PBEsol on HSE06 geometries gives a substitutional Lu impurity at the Hf site paired with a substitutional Ta impurity at the Hf site in baddeleyite-type hafnium(IV) oxide (charge +1, spin 1/2, about C1 symmetry, nucleus: Ta with 7 O at 1.91 to 2.21 Å, part of the defect, 3.71 Å from the atom with the most spin) a N↑ − N↓ in the atom's Voronoi cell of -0.002 electrons.

HSE06 gives Zn on Si's site next to interstitial Li in diamond cubic Si in Fd-3m (charge 0, spin 1/2, about C1 symmetry, nucleus: Si with 4 Si at 2.36 to 2.37 Å, 3.82 Å from the atom with the most spin) (remark: probably depends on the cell's size) a N↑ − N↓ in the atom's Voronoi cell of 0.032 electrons, a net s-electron spin within the atom's projector augmented-wave sphere of 0.001 electrons, a p contribution to the site's PAW-sphere spin magnetisation of 0.014 electrons and a d-orbital spin population in the atom's PAW sphere of 0.001 electrons.

HSE06 predicts that a substitutional Pt impurity at the Zr site in baddeleyite (zirconium(IV) oxide) (charge -3, spin 1/2, about C1 symmetry, nucleus: Zr with 7 O at 2.08 to 2.31 Å and 1 Pt at 2.79 Å, 2.79 Å from the atom with the most spin) (remark: this charge is never the stable one) has a N↑ − N↓ in the atom's Voronoi cell of 0.006 electrons and a d-orbital spin population in the atom's PAW sphere of 0.004 electrons.

DD-PBE0 on HSE06 geometries predicts that a substitutional Al impurity at the Si site paired with a C vacancy defect in 3C-carborundum in F-43m (3C polytype, charge 0, spin 1/2, about Cs symmetry, nucleus: Si with 4 C at 1.88 to 1.90 Å, 3.04 Å from the atom with the most spin) has a N↑ − N↓ in the atom's Voronoi cell of 0.014 electrons.

r²SCAN on HSE06 geometries predicts that a substitutional Cd dopant in germanium-I (at the measured lattice, charge -1, spin 1/2, about Cs symmetry, nucleus: Ge with 4 Ge at 2.44 to 2.45 Å, 3.92 Å from the atom with the most spin) (remark: probably depends on the cell's size; sensitive to the k-mesh) has a N↑ − N↓ in the atom's Voronoi cell of 0.024 electrons.

PBEsol on HSE06 geometries predicts that Ga on the As site paired with an As vacancy defect in zinc-blende gallium monoarsenide (charge +2, spin 1/2, about Cs symmetry, nucleus: Ga with 1 Ga at 2.45 Å and 3 As at 2.47 to 2.50 Å, 2.45 Å from the atom with the most spin) (remark: probably depends on the cell's size) has a N↑ − N↓ in the atom's Voronoi cell of 0.005 electrons.

r²SCAN on HSE06 geometries predicts that a substitutional Al impurity at the Si site paired with a substitutional B impurity at the Si site in beta-trisilicon tetranitride in P63/m (charge -1, spin 1/2, about Cs symmetry, nucleus: Si with 4 N at 1.71 to 1.78 Å, 1.78 Å from the atom with the most spin) has a N↑ − N↓ in the atom's Voronoi cell of 0.003 electrons.

HSE06 predicts that P on the Ga site in cubic gallium monophosphide (charge +1, spin 1/2, about C3v symmetry, nucleus: Ga with 4 P at 2.36 to 2.37 Å, 9.86 Å from the atom with the most spin, mean of 3 alike) has a N↑ − N↓ in the atom's Voronoi cell of 0.004 electrons and a p contribution to the site's PAW-sphere spin magnetisation of 0.002 electrons.

r²SCAN on HSE06 geometries predicts that Ge on C's site next to a vacancy of C in C in Fd-3m (charge +1, spin 1/2, about C2h symmetry, nucleus: C with 3 C at 1.51 to 1.52 Å and 1 Ge at 2.04 Å, 2.76 Å from the atom with the most spin, mean of 4 alike) has a N↑ − N↓ in the atom's Voronoi cell of 0.070 electrons.

r²SCAN on HSE06 geometries predicts that a substitutional Cr impurity at the Si site in zinc-blende Si0.5Ge0.5 (an ordered alloy, charge -1, spin 3/2, about C3v symmetry, nucleus: Si with 4 Ge at 2.40 Å, 7.85 Å from the atom with the most spin, mean of 6 alike) (remark: may be spin-contaminated) has a N↑ − N↓ in the atom's Voronoi cell of -0.008 electrons.

HSE06 predicts that a substitutional Si impurity at the Y site paired with an Y vacancy defect in cubic yttrium sesquioxide (charge -1, spin 1/2, on the Y site with 6 O at a mean 2.28 Å and the Y site with 6 O at a mean 2.28 Å, about C1 symmetry, nucleus: Si with 4 O at 1.65 to 1.69 Å, part of the defect, 3.04 Å from the atom with the most spin) (remark: this charge is never the stable one) has a N↑ − N↓ in the atom's Voronoi cell of -0.003 electrons, a p contribution to the site's PAW-sphere spin magnetisation of -0.001 electrons and a d-orbital spin population in the atom's PAW sphere of -0.001 electrons.

HSE06 predicts that a substitutional Si impurity at the B site paired with a B vacancy defect in hexagonal boron nitride (at the measured lattice, charge -1, spin 1/2, about C1 symmetry, nucleus: Si with 4 N at 1.64 to 1.92 Å, part of the defect, 4.01 Å from the atom with the most spin) has a N↑ − N↓ in the atom's Voronoi cell of 0.002 electrons, a p contribution to the site's PAW-sphere spin magnetisation of 0.001 electrons and a d-orbital spin population in the atom's PAW sphere of 0.001 electrons.